Simulation summary

r2SCAN predicts that YScRhPt [No. 99] has a wavelength (dip in reflectance) of 410 nm and a reflectance (dip in reflectance) of 29 %.